Computed values

Task: estimate the r2SCAN result for InZnCa (C2/m).
Answer: formation energy -0.46 eV per atom

Task: estimate the r2SCAN result for RuNb3CN2 (Imm2).
Answer: formation energy -0.67 eV per atom

Task: estimate the MACE-MPA-0 (machine-learned potential) result for In5NAs4 (Imm2).
Answer: formation energy -0.12 eV per atom

Task: estimate the PBEsol result for Cd3PbSe2S2 (C2).
Answer: volume 28.2 Å³ per atom